Simulation summary

ordered GaP0.5As0.5 (space group P3m1) / PET-OMat-S+D3(BJ) (machine-learned potential) / elastic constant C44: 34.97 GPa / Poisson's ratio (Hill average): 0.253 / Vickers hardness (empirical estimate): 6.496 GPa / longitudinal speed of sound in a polycrystal: 5.247 km/s / transverse speed of sound in a polycrystal: 3.016 km/s / elastic Debye temperature: 358.4 K
ordered In0.2Ga0.8As (space group R3m) / PET-OMat-S (machine-learned potential) / elastic constant C44: 29.38 GPa
Ag2ZnPbS4 (space group I-42m) / SevenNet-0 (machine-learned potential) / elastic constant C44: 9.76 GPa / Poisson's ratio (Hill average): 0.441 / longitudinal speed of sound in a polycrystal: 3.544 km/s / transverse speed of sound in a polycrystal: 1.149 km/s / elastic Debye temperature: 134.4 K
Co3Hf3Ge2Si (space group P-6) / SevenNet-l3i5 (machine-learned potential) / elastic constant C44: 75.09 GPa / Poisson's ratio (Hill average): 0.344 / longitudinal speed of sound in a polycrystal: 4.707 km/s / transverse speed of sound in a polycrystal: 2.292 km/s / elastic Debye temperature: 311.2 K
CuAuI2 (space group R3m) / PET-OMat-S (machine-learned potential) / elastic constant C44: 10.31 GPa / Poisson's ratio (Hill average): 0.370 / longitudinal speed of sound in a polycrystal: 2.668 km/s / transverse speed of sound in a polycrystal: 1.212 km/s / elastic Debye temperature: 129.2 K
ordered Mg0.5Hg0.5Se0.5Te0.5 (space group P3m1) / PET-OMat-S (machine-learned potential) / elastic constant C44: 11.41 GPa / Poisson's ratio (Hill average): 0.336 / longitudinal speed of sound in a polycrystal: 3.151 km/s / transverse speed of sound in a polycrystal: 1.566 km/s / elastic Debye temperature: 165.0 K
Bi2Pd3Te2 (space group R-3m) / SevenNet-l3i5 (machine-learned potential) / elastic constant C44: 24.08 GPa / Poisson's ratio (Hill average): 0.359 / longitudinal speed of sound in a polycrystal: 3.202 km/s / transverse speed of sound in a polycrystal: 1.500 km/s / elastic Debye temperature: 177.0 K
ZnMg6Se7 (space group R-3m) / MACE-MPA-0 (machine-learned potential) / elastic constant C44: 35.99 GPa / Poisson's ratio (Hill average): 0.248 / longitudinal speed of sound in a polycrystal: 5.071 km/s / transverse speed of sound in a polycrystal: 2.934 km/s / elastic Debye temperature: 353.7 K
ordered PbGe2.5Si2.5 (space group P3m1) / PET-OMat-S (machine-learned potential) / elastic constant C44: 27.67 GPa / Poisson's ratio (Hill average): 0.263 / longitudinal speed of sound in a polycrystal: 4.401 km/s / transverse speed of sound in a polycrystal: 2.496 km/s / elastic Debye temperature: 282.4 K
cubic TiB (space group Fm-3m), on the lattice of TiC / DFT (PBEsol) / elastic constant C44: 50.88 GPa / Poisson's ratio (Hill average): 0.332 / longitudinal speed of sound in a polycrystal: 9.557 km/s / transverse speed of sound in a polycrystal: 4.797 km/s / elastic Debye temperature: 745.9 K; vs experiment: unstrained TiB (Pnma): Debye temperature 662 K (calorimetric, traces of TiB2, low-temperature specific heat)
InBAsSb (space group R3m) / DFT (PBE) (remark: doubtful) / elastic constant C44: 32.75 GPa / Poisson's ratio (Hill average): 0.262 / Vickers hardness (empirical estimate): 5.252 GPa / longitudinal speed of sound in a polycrystal: 4.383 km/s / transverse speed of sound in a polycrystal: 2.488 km/s / elastic Debye temperature: 286.2 K
Cu2GaAl2 (space group P3m1) / PET-OMat-S (machine-learned potential) / elastic constant C44: 24.80 GPa
InTe (space group P63/mmc) / PBEsol+D3(BJ) / elastic constant C44: 12.98 GPa / Poisson's ratio (Hill average): 0.272
Sr2TiHfO6 (space group P4mm) / MACE-MPA-0 (machine-learned potential) / elastic constant C44: 76.17 GPa / Poisson's ratio (Hill average): 0.249 / longitudinal speed of sound in a polycrystal: 6.282 km/s / transverse speed of sound in a polycrystal: 3.630 km/s / elastic Debye temperature: 505.4 K
InAuK2I6 (space group P4/mmm) / PET-OMat-S (machine-learned potential) / elastic constant C44: 3.58 GPa
Fe2PdPt (space group P4mm) / PET-OMat-S (machine-learned potential) / elastic constant C44: 61.44 GPa / Poisson's ratio (Hill average): 0.400 / longitudinal speed of sound in a polycrystal: 4.162 km/s / transverse speed of sound in a polycrystal: 1.697 km/s / elastic Debye temperature: 238.1 K
S (space group P3221) / SevenNet-0 (machine-learned potential) (remark: doubtful: it relaxed to a cell whose proportions differ from the given one's by over 8%) / elastic constant C44: 0.38 GPa / Poisson's ratio (Hill average): 0.316; vs experiment: S (amorphous, glassy): Poisson's ratio 0.379 (273 K)
Heusler SnAg2Li / DFT (PBEsol) / elastic constant C44: 47.28 GPa / Drude plasma energy (mean over directions): 7.108 eV / resistivity times mean free path, ρλ (mean over directions): 11.87 10⁻¹⁶ Ω m² / Poisson's ratio (Hill average): 0.371
Ti2SnSr3O9 (space group P-3m1) / MACE-MPA-0 (machine-learned potential) / elastic constant C44: 98.10 GPa
ordered Ge0.75Sn0.25 (space group P-4m2) / PET-OMAD-S (machine-learned potential) / elastic constant C44: 36.23 GPa / Poisson's ratio (Hill average): 0.279 / Vickers hardness (empirical estimate): 4.315 GPa / longitudinal speed of sound in a polycrystal: 4.132 km/s / transverse speed of sound in a polycrystal: 2.289 km/s / elastic Debye temperature: 257.5 K
Cd2STe (space group P3m1) / Stillinger-Weber (force field) / elastic constant C44: 25.60 GPa / Poisson's ratio (Hill average): 0.272 / longitudinal speed of sound in a polycrystal: 3.906 km/s / transverse speed of sound in a polycrystal: 2.186 km/s / elastic Debye temperature: 235.4 K
ordered Si2.5Ge0.5C2 (space group I-4m2) / MACE-MPA-0 (machine-learned potential) / elastic constant C44: 87.70 GPa / Poisson's ratio (Hill average): 0.281 / Vickers hardness (empirical estimate): 13.16 GPa / longitudinal speed of sound in a polycrystal: 8.965 km/s / transverse speed of sound in a polycrystal: 4.945 km/s / elastic Debye temperature: 713.4 K
Al2ScYAs4 (space group R-3m) / PET-OMAD-S (machine-learned potential) / elastic constant C44: 48.04 GPa
TiMnN2 (space group P63/mmc) / SevenNet-l3i5 (machine-learned potential) (remark: not the ground state) / elastic constant C44: 63.90 GPa
ordered AlSe0.5S0.5 (space group R3m) / SevenNet-l3i5+D3(BJ) (machine-learned potential) / elastic constant C44: 1.75 GPa
HfTaSi2 (space group R-3m) / MACE-MPA-0 (machine-learned potential) / elastic constant C44: 115.8 GPa / Poisson's ratio (Hill average): 0.268 / longitudinal speed of sound in a polycrystal: 4.680 km/s / transverse speed of sound in a polycrystal: 2.634 km/s / elastic Debye temperature: 334.8 K
HfTaC2 (space group P63mc) / PET-MAD-S 1.6 (machine-learned potential) (remark: doubtful: it relaxed to a cell whose proportions differ from the given one's by over 8%) / elastic constant C44: 89.16 GPa / Poisson's ratio (Hill average): 0.340 / longitudinal speed of sound in a polycrystal: 5.093 km/s / transverse speed of sound in a polycrystal: 2.505 km/s / elastic Debye temperature: 341.0 K
CdSc2Te4 (space group I-4) / SevenNet-l3i5 (machine-learned potential) / elastic constant C44: 10.41 GPa / Poisson's ratio (Hill average): 0.332 / longitudinal speed of sound in a polycrystal: 2.657 km/s / transverse speed of sound in a polycrystal: 1.332 km/s / elastic Debye temperature: 132.6 K
ordered Hg0.5Cd0.5S0.75Se0.25 (space group P3m1) / DFT (LDA) / elastic constant C44: 13.95 GPa / Poisson's ratio (Hill average): 0.379 / longitudinal speed of sound in a polycrystal: 3.581 km/s / transverse speed of sound in a polycrystal: 1.580 km/s / elastic Debye temperature: 180.7 K
cubic VN, on the lattice of TiN / revPBE (remark: doubtful: the cell's symmetry or starting geometry may have kept it from a lower structure) / elastic constant C44: 114.5 GPa; vs experiment: VN (cubic, Fm-3m): C44 138 GPa (epitaxial single-crystal film on MgO(001), 1.2 um thick, SAW velocity directional variation)
MnTiCa2O6 (space group P4/mmm) / PET-OMat-S (machine-learned potential) (remark: not the ground state) / elastic constant C44: 92.10 GPa
Pb2Rh3Te2 (space group R-3m) / MACE-MPA-0 (machine-learned potential) / elastic constant C44: 33.45 GPa / Poisson's ratio (Hill average): 0.290 / longitudinal speed of sound in a polycrystal: 3.193 km/s / transverse speed of sound in a polycrystal: 1.737 km/s / elastic Debye temperature: 204.4 K